Calculated properties

PBEsol gives Mn substituting for Si at the (011) twin boundary in C54 TiSi2 (0.88 solute atoms per nm², with a the shortest axis and c the longest) (remark: not checked against measurements) a ΔE_seg, most stable site, referenced to the like site in bulk TiSi2 (negative for binding) of -0.53 eV.